r²SCAN on r²SCAN+rVV10 geometries gives a surface Cu atom (bonded to 9 Cu, and to Sn of the adsorbate; 0.2 Å below the adsorbate-free surface's top heavy atom) beside intact adsorbed Sn(OMe)4 on bare Cu(111) (coverage 1.14 per nm²) (remark: partly dissociated, with a bond stretched by over 18%) a Bader effective charge of copper in the ground state of -0.14 e and a Bader charge on Cu in the core-hole state, including the charge of the hole of 0.36 e.